DFT results

Formula & Symmetry & System & Theory & Length of lattice vector a [Å] & Average bond length at the dopant site (6 nearest neighbors) [Å] & ΔV/V (per-atom volumes) [%] \\
\hline
MgTl2CoF6 & Fm-3m & Fe substituting for Co, 1 in 4 & r2SCAN meta-GGA & 8.212 & 2.065 & 0.538 \\